4H-SiC (P63mc), Al on Si's site next to a vacancy of C, 4H polytype, charge 0, spin 1/2, on the hexagonal site of C and the quasi-cubic site of Si, about Cs symmetry, nucleus: Si with 4 C at 1.88 Å, 3.01 Å from the atom with the most spin by DD-PBE0 on HSE06 geometries (remark: the isotropic part lacks core polarization) => ²⁹Si Fermi contact term -26.9 MHz, anisotropic ²⁹Si hyperfine constant b (A∥ = a + 2b) -2.61 MHz
amorphous 1:4:1 indium-gallium-zinc oxide, O atom (bonded to 1 In and 2 Ga at 1.84 to 2.25 Å), defect-free, quenched sample 2 by LAK on r2SCAN geometries (remark: such values missed their lab check; a learned potential made the glass) => ¹⁷O C_Q -4.98 MHz
pristine Si(100) in the p(2×2) buckled-dimer reconstruction after an uptake of 6.8 Br atoms nm⁻², recoil ejection of Br from the surface, kick along the outward normal to the Br atom, which has 1 Br-Si bond to the surface and is outermost, 1.18 nm² cell at 0 K by HSE06 on r2SCAN geometries (remark: the same calculation in r2SCAN missed its lab check on differences between elements' cohesive energies) => ΔE for removal of neutral Br to infinity (all atoms frozen) 3.45 eV
clean (0001) facet of Ru, full inhibitor layer of butanal (bound by butanal → C4H7O* + ½ H2), 1.57 nm² cell, 3.8 molecules per nm² by r2SCAN+rVV10 => largest opening diameter after removal of the most weakly bound molecule 2.8 Å, van der Waals surface coverage 0.96, largest opening diameter 0.7 Å, mean z_top of the molecules above the surface 4.8 Å
aluminum antimonide (AlSb), Ge at the Sb position, charge -1, no free-carrier scattering, 1e20 defects/cm³ by r2SCAN + T-matrix and Boltzmann transport (remark: this method missed its lab check on dopants that give free carriers) => mean inverse phonon lifetime at 0.5 THz from the defect mass difference alone 0.011 ns⁻¹, mean inverse phonon lifetime at 1 THz from the defect mass difference alone 0.20 ns⁻¹, mean inverse phonon lifetime at 1.5 THz from the defect mass difference alone 1.6 ns⁻¹, mean inverse phonon lifetime at 2 THz from the defect mass difference alone 7.8 ns⁻¹, mean inverse phonon lifetime at 3 THz from the defect mass difference alone 36 ns⁻¹
amorphous In-Ga-Zn oxide (In:Ga:Zn = 3:1:1), O atom (bonded to 2 In and 1 Ga; 3.35 Å from the defect) at an O vacancy (charge +2; the missing O was bonded to 3 In; nearest metals In at 2.6 Å, In at 2.6 Å, In at 2.7 Å, In at 3.1 Å and In at 3.5 Å) by r2SCAN (remark: such values missed their lab check; a learned potential made the glass) => ¹⁷O C_Q 5.55 MHz, quadrupolar asymmetry 0.49
gas-phase dissociation Hacac⁺ → CH3C(CH)OH⁺ (rearranged) + CH3CO, parent molecule: acetylacetone (enol) by ωB97M-V//ωB97X-D3(BJ) (remark: not checked against measurements) => energy change on dissociation at 0 K 3.04 eV
the reaction SiHCl3* → SiCl3* + H* on Si-terminated Mo5Si3(110) by harmonic transition-state theory on optB88-vdW//rev-vdW-DF2 (remark: the same calculation in rev-vdW-DF2 missed its lab check on barriers; the saddle is mainly another motion than the bond's breaking) => log₁₀ of the forward rate constant kf (s⁻¹) at 200 °C 11.2, log₁₀ of the forward rate constant kf (s⁻¹) at 300 °C 11.4, log₁₀ of the forward rate constant kf (s⁻¹) at 400 °C 11.5, log10 of the reverse reaction rate per site in s⁻¹ at unit coverages and 300 °C 1.8, log10 of the reaction probability per gas-surface collision at 300 °C -0.7
monoclinic HfO2 (P21/c, no. 14), oxygen divacancy, charge -3, spin 1/2, on the O site with 4 Hf at a mean 2.20 Å and the O site with 4 Hf at a mean 2.20 Å, about Ci symmetry, nucleus: O with 3 Hf at 2.03 to 2.15 Å, 3.58 Å from the atom with the most spin, mean of 2 alike by HSE06 => smallest-magnitude principal value of the ¹⁷O hyperfine tensor -2.71 MHz, principal component of A(¹⁷O) with the second-largest magnitude -2.82 MHz, ¹⁷O A-tensor eigenvalue of largest magnitude -4.93 MHz, core-polarisation term of the isotropic ¹⁷O HFCC 0.37 MHz
gas-phase dissociative electron attachment e⁻ + PO(OMe)2 → PO(OMe) + OCH3⁻ by r2SCAN-D4//ωB97X-D3(BJ) (remark: not checked against measurements) => 0 K thermochemical threshold energy 0.56 eV
regular Si-Si bond with added 2 H near the interface of SiO2 on Si(001) (model 2), 1.9 Å into the Si from interface 1 by r2SCAN (remark: one site in one model; shallow levels aren't counted; the defect moves or rebonds away from this site) => most stable charge state over the full Si bandgap 0.00 e
cubic Al2Sc intermetallic (Fd-3m, no. 227), Al on the Sc site by PBEsol + defect scattering theory (remark: not checked against measurements) => residual resistivity increase per at.% of defects, dilute limit 18.5 μΩ cm per at.%
gaseous OsH(O)3(SiH3O) by ωB97X-D3(BJ) (remark: a species has a lower, rearranged form) => permanent dipole moment 2.04 D
aqueous cleavage of the Si-O bond of Si(OH)3-OAl(OH)3⁻ (a cluster model of a silicate of Al) by water, 3 further explicit waters, in pure water, an alternative to the lowest path found, associative path by ωB97M-V/SMD//B3LYP-D4 (remark: this method missed its lab check; the metal has fewer neighbors than in many solids, so may react far more easily than its film; the metal may hold too few waters; forms with a further bridge, which can be much lower, were left out) => free energy of activation ΔG_act (25 °C, max. rise from reactants or any prior minimum) 114.1 kJ/mol
CHNH(ads) → HCN(ads) + H(ads) on HfN(100) with mixed Hf/N termination by optB88-vdW//rev-vdW-DF2 (remark: the same calculation in rev-vdW-DF2 missed its lab check; the program warned about an electronic state) => Ea from the adsorbed reactant 1.38 eV
the gas-phase ion-pair formation e⁻ + Si(allyl)F3 → SiF3⁻ + allyl⁺ + e⁻ by B2GP-PLYP-D3(BJ)//ωB97X-D3(BJ) (remark: not checked against measurements) => 0 K thermochemical threshold energy 9.23 eV
amorphous SiO2 with 4.1 OH per nm², reaction O-H* + HfCl4 → O-HfCl3* + HCl, 1.45 nm² cell, gas at 10 Pa by transition-state theory on rev-vdW-DF2//r2SCAN+rVV10 (remark: not checked against measurements; one patch of a glass that a learned potential made; the slab has a lower form) => Ea,des of the gaseous product at 250 °C (Arrhenius) 0.32 eV, base-10 logarithm of the product desorption rate constant in s⁻¹ at 250 °C 12.6
gas-phase reaction GeH3(NEt2) → GeH3 + NEt2 by ωB97M(2)//PBE0-D3(BJ) (remark: not checked against measurements) => bond dissociation enthalpy (BDE) at 298 K 297.0 kJ/mol
Ti(HBr)NBr3 adsorbed on N/Ti-terminated TiN(100) by optB88-vdW//rev-vdW-DF2 (remark: the same calculation in rev-vdW-DF2 missed its lab check) => formation energy (reference phases: Ti(s), HBr(g), NH3(g), H2(g)) -7.54 eV
the reaction cyclo[CH(SiCl3)CHCHCHCH]* → cyclo[CH(SiCl2)CHCHCHCH]* + Cl* on Si-terminated NiSi2(111) by r2SCAN+rVV10//rev-vdW-DF2 (remark: not checked against measurements) => ΔE of reaction with adsorbates at infinite separation -0.81 eV
wurtzite AlN (P63mc), Mg on Al's site next to a vacancy of N, in its lowest form at each charge by HSE06 (remark: not checked against measurements) => transition level ε(2+/+) measured from the VBM 1.23 eV, pressure coefficient of the (+2/+1) transition level relative to the valence band maximum -28 meV/GPa, pressure coefficient of the energy separation from the (+2/+1) level up to the CBM 72 meV/GPa
H3O⁺-assisted hydrolysis of Si(OH)2F–OSi(OH)3 (a cluster mimicking SiO2) at the Si–O bond in water, 3 further explicit waters, etchant at 1 mol/L, associative path by ωB97M-V/SMD//B3LYP-D4 (remark: this method missed its lab check; in ωB97M-V/SMD it lies below a neighboring minimum, so is no barrier from that side; probably too high, as the hydronium must stay beside the bond) => TS2 free energy referenced to the free reactants (H-transfer step, T = 25 °C) 70.2 kJ/mol, G(TS3, H transfer) − G(isolated reactants) at 25 °C 78.9 kJ/mol, fourth transition-state free energy with respect to infinitely separated reactants (silicon–oxygen bond cleavage, 25 °C) 74.2 kJ/mol
one Xe atom on free-standing monolayer h-BN with a six-atom hole (one ring) whose 6 rim atoms each carry one H, in its physisorption well by r2SCAN+rVV10 => total spin magnetic moment 0.00 μ_B
gas-phase reaction As(OMe)3 → As(OMe)2 + OMe by a collision-limit estimate on r2SCAN-D4//PBE0-D3(BJ) (remark: not checked against measurements) => log10 of an upper bound on the high-pressure rate constant in s⁻¹ at 200 °C -14.4, log10 of an upper bound on the high-pressure rate constant in s⁻¹ at 300 °C -8.6, log10 of an upper bound on the high-pressure rate constant in s⁻¹ at 400 °C -4.5
Ge, substitutional Hf dopant, neutral, Hf relaxed off the site, like an interstitial beside a vacancy, 1e20 defects/cm³ by PBEsol (partly with r2SCAN force constants) + T-matrix and Boltzmann transport (remark: the same calculation in r2SCAN missed its lab check; rough, as its electronic state depends on the k-points; the host's gap nearly or wholly closes in this functional; rough, as an atom is too loosely held to be harmonic; sensitive to a small gap between the defect's levels) => relative decrease in lattice thermal conductivity κL at room temperature 79 %, thermal resistivity increment ΔW (300 K) 77 m K/kW
gas-phase dissociation RhCp(PF3) → RhCp + PF3 by r2SCAN-D4//ωB97X-D3(BJ) (remark: not checked against measurements; a ground state's spin is unsure) => dissociation energy at 0 K 2.17 eV
aqueous oxidation of the Si-Si bond of Si(OSiH3)(SiH3)2-SiH3 (a cluster model of silicon under its native oxide) by peracetic acid, 3 further explicit waters, etchant at 1 mol/L, multistep oxidation by LC-ωPBE-D3(BJ)/SMD//B3LYP-D4 (remark: this method missed its lab check) => free energy of activation ΔG_act (25 °C, max. rise from reactants or any prior minimum) 114.2 kJ/mol, log10(k_Eyring/s⁻¹) per bond at 25 °C with 1 mol/L etchant -7.2
SiCl2I2 adsorbed on Ru/Si-terminated CsCl-type RuSi(110) by rev-vdW-DF2 (remark: this method missed its lab check; some starts fell apart, so it may be short-lived) => adsorption energy E_ads (negative = bound) -1.09 eV, energy of formation from HCl(g), SiH4(g), HI(g) and H2(g) -3.95 eV
reaction MoCp(NH)* → Mo(Cp)* + NH* on Mo/N-terminated β-Mo2N(001) by harmonic transition-state theory on rev-vdW-DF2 (remark: this method missed its lab check on barriers) => log₁₀ of the forward rate constant kf (s⁻¹) at 200 °C 2.5, log₁₀ of the forward rate constant kf (s⁻¹) at 300 °C 4.4, log₁₀ of the forward rate constant kf (s⁻¹) at 400 °C 5.8, log10 of the reverse reaction rate per site in s⁻¹ at unit coverages and 300 °C 8.5
cubic C (Fd-3m, no. 227), substitutional Cl dopant, charge -1, spin 1, about C2v symmetry, nucleus: C with 3 C at 1.48 to 1.49 Å and 1 Cl at 2.08 Å, with the most spin, mean of 2 alike by HSE06 => principal ¹³C hyperfine coupling constant of smallest magnitude 57.2 MHz, intermediate-magnitude principal value of the ¹³C hyperfine tensor 57.7 MHz, ¹³C hyperfine principal value Azz (largest in magnitude) 156 MHz, part of the ¹³C hyperfine constant a_iso due to core-electron spin polarization -39.1 MHz
polar orthorhombic (Pca21) Hf0.5Zr0.5O2, clamped to the polar phase's (001) plane at -1% biaxial strain, in its own lowest orientation, one quasi-random Hf16Zr16O64 cell by LDA (remark: not checked against measurements) => total energy relative to the ferroelectric orthorhombic (Pca2_1) film 0.0 meV per formula unit
substitutional N at the O site in amorphous InGaZnO4 quenched at 270 K/ps, at an O site originally bonded to Ga at 1.88 Å, In at 2.08 Å, Zn at 2.28 Å, In at 2.36 Å by HSE06 (remark: a learned potential made the glass; not checked against measurements, and a related check on crystals missed; a single hole may be bound too weakly; one site in one model; includes a lasting rearrangement of the glass) => transition level ε(+/0) measured down from the CBM 1.24 eV, transition level ε(+/0) measured from the VBM 1.36 eV